First-principles data

Within r2SCAN meta-GGA, Zr at the Σ11 (113)[1-10] symmetric tilt grain boundary in bcc Mo (solute swapped for a Mo atom 2.7 Å from the plane of the boundary, one per 0.99 nm² of boundary area) (remark: this method missed its lab check) is found to have an energy of the segregated solute minus that of the solute on a substitutional site in bulk Mo of -0.39 eV.